Calculated properties

According to PBEsol, monoclinic La<sub>4</sub>ScSbSe<sub>2</sub> [P2/m, no. 10] (lattice parameters set to La<sub>4</sub>BiSbSe<sub>2</sub> values) has a ⟨d<sub>NN</sub>⟩ of 3.065 Å and a mean distance between the scandium site and the 6 closest atoms of 3.278 Å.

At the PBEsol level, orthorhombic Mn-Fe compound Mn<sub>13</sub>Fe<sub>3</sub> [Amm2, no. 38] ((100) biaxial strain, ε = +2.4%) (remark: doubtful) shows a magnetic moment per atom of 0.1 μB per atom.

According to PBEsol, monoclinic dibarium trisilicate [P2<sub>1</sub>, no. 4] ((001) biaxial strain, ε = +1.5%) (remark: without LO-TO splitting) has a highest phonon wavenumber at q = 0 (without LO–TO splitting) of 1128 cm-1.

At the r²SCAN level, orthorhombic Hf-Ta-Zr compound HfTa<sub>3</sub>Zr<sub>4</sub> [Cmmm, no. 65] shows a theoretical energy band gap of 0.0 eV.